Task: estimate the DFT-PBEsol result for Na<sub>2</sub>LiAc<sub>3</sub>Sb<sub>3</sub>H<sub>3</sub> (No. 155).
Answer: m<sub>e</sub>* 0.27 m_e

Q: What does PET-OMAD-S (machine-learned potential) give for Sn3Si11 (R3m)?
A: The wavenumber of the lowest-lying optical phonon at the Brillouin zone centre (negative if imaginary) is 35.28 cm^-1, the average κ<sub>L</sub> at 300 K is 25.62 W/m·K, the phonon thermal conductivity perpendicular to the c-axis at 300 K is 30.77 W/m·K, the c-axis lattice thermal conductivity at 300 K is 15.33 W/m·K and the isotropic average of the lattice thermal conductivity tensor at 300 K in the absence of isotopic disorder is 27.72 W/m·K.

Task: estimate the DFT-r2SCAN result for Fe<sub>6</sub>Al<sub>3</sub>VSi<sub>2</sub> (No. 65) (+0.8% strain applied along the [001] axis).
Answer: density of electronic states g(E) within roughly 0.4 eV on either side of the Fermi level 0.699 states/eV per atom, energy difference ΔE with respect to the unstrained lattice 0.674 meV atom⁻¹ and uniaxial stress (tension positive) 2.606 GPa

Q: What does DFT-HSE06 give for WPt<sub>3</sub> (No. 194)?
A: The formation energy from the elements is -0.27 eV/atom.